Simulation summary

Formula; Theory; Remark; Result
interface between NiSi(100) and Si(111); DFT-HSE06; "an idealized interface; the same calculation in r2SCAN failed its lab check"; "electron barrier 0.46 eV; hole barrier 0.69 eV"
Sc₅Si₃/Si(111), with interfacial Mg; DFT-r2SCAN; -; interface energy 0.52 J/m²
NbC/InGaAs₂(001); r²SCAN with HSE06 band edges; "this method failed a lab check: a barrier's change between two contacts on one III–V crystal; this method failed a lab check: a barrier's change between two nitrides or other such compounds on Si or Ge"; "electron barrier -0.06 eV; hole barrier 0.58 eV"
tetragonal MgSiAs₂(110) with a tetragonal AgGaSe₂(110) overlayer; r²SCAN+rVV10 with HSE06 band edges; not checked against measurements; "valence offset (film less substrate) -0.22 eV; conduction offset (film less substrate) -0.59 eV"